ωB97X-D3(BJ) gives gaseous ReO3(OMe)⁺ (doublet, cation of: methoxotrioxorhenium) a maximum Hirshfeld spin population (α − β) of one monoatomic oxygen ligand on the central rhenium of 0.87 and a Hirshfeld ρ_spin(OCH₃) of -0.02.